Calculated properties

With a fit to the RPA's screening (on r²SCAN's bands), we obtain for Al6MgO10 in Cm, No. 8 a range-separation parameter of the model dielectric function of 1.44 Å⁻¹.
Calculations on HgMoO4 in C2/c with a fit to the RPA's screening (on r²SCAN's bands) yield a range-separation parameter of the model dielectric function of 1.37 Å⁻¹.
With a fit to the RPA's screening (on r²SCAN's bands), we obtain for BeCd3S4 in I-42m, No. 121 a range-separation parameter of the model dielectric function of 1.26 Å⁻¹.
Calculations on ZnRbBr3 in P21, No. 4 with a fit to the RPA's screening (on r²SCAN's bands) yield a range-separation parameter of the model dielectric function of 1.14 Å⁻¹.
Calculations on corundum-type In2O3 in R-3c, No. 167 with a fit to the RPA's screening (on r²SCAN's bands) yield a range-separation parameter of the model dielectric function of 1.42 Å⁻¹.
Calculations on MgBe2N2 in P-3m1 with a fit to the RPA's screening (on r²SCAN's bands) yield a range-separation parameter of the model dielectric function of 1.46 Å⁻¹.
Calculations on BaSiN2 in Cmce with a fit to the RPA's screening (on r²SCAN's bands) yield a range-separation parameter of the model dielectric function of 1.37 Å⁻¹.
Calculations on Zn2HgMgS4 in I-4, No. 82 with a fit to the RPA's screening (on r²SCAN's bands) yield a range-separation parameter of the model dielectric function of 1.24 Å⁻¹.
Calculations on ordered inverse spinel SnZn2O4 in P4122, No. 91 with a fit to the RPA's screening (on r²SCAN's bands) yield a range-separation parameter of the model dielectric function of 1.42 Å⁻¹.
Calculations on gahnite (Al2ZnO4) with a fit to the RPA's screening (on r²SCAN's bands) yield a range-separation parameter of the model dielectric function of 1.49 Å⁻¹.
With a fit to the RPA's screening (on r²SCAN's bands), we obtain for ordered BSe0.9375S0.0625 in Cm, No. 8 a range-separation parameter of the model dielectric function of 1.29 Å⁻¹.
With a fit to the RPA's screening (on r²SCAN's bands), we obtain for CsCuS4 in P212121 a range-separation parameter of the model dielectric function of 1.20 Å⁻¹.
Calculations on PdCa3P2 in Pnma, No. 62 with a fit to the RPA's screening (on r²SCAN's bands) yield a range-separation parameter of the model dielectric function of 1.24 Å⁻¹.
Calculations on Cd2TeO5 in C2/c, No. 15 with a fit to the RPA's screening (on r²SCAN's bands) yield a range-separation parameter of the model dielectric function of 1.41 Å⁻¹.
Calculations on BaLaAlO4 in P212121 with a fit to the RPA's screening (on r²SCAN's bands) yield a range-separation parameter of the model dielectric function of 1.40 Å⁻¹.
Calculations on Y2MgS4 in Pnma with a fit to the RPA's screening (on r²SCAN's bands) yield a range-separation parameter of the model dielectric function of 1.23 Å⁻¹.
Calculations on TaAgK2S4 in Fddd, No. 70 with a fit to the RPA's screening (on r²SCAN's bands) yield a range-separation parameter of the model dielectric function of 1.23 Å⁻¹.
With a fit to the RPA's screening (on r²SCAN's bands), we obtain for SiTeS in C2/m a range-separation parameter of the model dielectric function of 1.12 Å⁻¹.
With a fit to the RPA's screening (on r²SCAN's bands), we obtain for VInO4-III a range-separation parameter of the model dielectric function of 1.36 Å⁻¹.
Calculations on Nd4Ba3O9 in Cc, No. 9 with a fit to the RPA's screening (on r²SCAN's bands) yield a range-separation parameter of the model dielectric function of 1.35 Å⁻¹.
Calculations on Sn2O3 in R-3 with a fit to the RPA's screening (on r²SCAN's bands) yield a range-separation parameter of the model dielectric function of 1.25 Å⁻¹.
With a fit to the RPA's screening (on r²SCAN's bands), we obtain for 27R-SiC in R3m a range-separation parameter of the model dielectric function of 1.42 Å⁻¹.
Calculations on In2Ba3O6 in I4/mmm, No. 139 with a fit to the RPA's screening (on r²SCAN's bands) yield a range-separation parameter of the model dielectric function of 1.35 Å⁻¹.
Calculations on La2(CN2)3 in C2/c with a fit to the RPA's screening (on r²SCAN's bands) yield a range-separation parameter of the model dielectric function of 1.37 Å⁻¹.
Calculations on AsTeS2 in P1, No. 1 with a fit to the RPA's screening (on r²SCAN's bands) yield a range-separation parameter of the model dielectric function of 1.14 Å⁻¹.
Calculations on Ga2Cd3Te6 in C2, No. 5 with a fit to the RPA's screening (on r²SCAN's bands) yield a range-separation parameter of the model dielectric function of 1.14 Å⁻¹.
Calculations on AgTmS2 in I41md, No. 109 with a fit to the RPA's screening (on r²SCAN's bands) yield a range-separation parameter of the model dielectric function of 1.31 Å⁻¹.
With a fit to the RPA's screening (on r²SCAN's bands), we obtain for HgAg2GeSe2S2 in C2, No. 5 a range-separation parameter of the model dielectric function of 1.22 Å⁻¹.
With a fit to the RPA's screening (on r²SCAN's bands), we obtain for In4S5 in C2/m a range-separation parameter of the model dielectric function of 1.22 Å⁻¹.
With a fit to the RPA's screening (on r²SCAN's bands), we obtain for RbNb3O8 in P21/m a range-separation parameter of the model dielectric function of 1.33 Å⁻¹.
Calculations on M'-LuTaO4 in P2/c with a fit to the RPA's screening (on r²SCAN's bands) yield a range-separation parameter of the model dielectric function of 1.48 Å⁻¹.
With a fit to the RPA's screening (on r²SCAN's bands), we obtain for TiAgLaO4 in P4/nmm, No. 129 a range-separation parameter of the model dielectric function of 1.43 Å⁻¹.